alpha-molybdenum diboride / OFR2 / near-Fermi-level density of states (DOS, window half-width ≈ 0.2 eV) 0.501 states/eV per atom / average Fermi velocity 6.259 10⁵ m/s
ScGe (scandium monogermanide) (space group No. 63), +0.8% biaxial strain in the (001) plane / r2SCAN / near-Fermi-level density of states (DOS, window half-width ≈ 0.2 eV) 0.467 states/eV per atom / average Fermi velocity 4.789 10⁵ m/s / strain-induced change in total energy 1.665 meV/atom / avg. in-plane stress (+ = tension) 1.617 GPa